Calculated properties

DFT-r2SCAN run on Rh4MgY2Si3 (#115) finished: ρλ along the worst axis = 21.3 ×10⁻¹⁶ Ω m²